DFT results

compound & symmetry & system & theory & tensile surface stress averaged over directions [N/m] \\
\hline
BaNi2Ge2 & No. 139 & (101) surface plane, Ge-terminated, with Ni beneath & DFT (r2SCAN) & 1.0 \\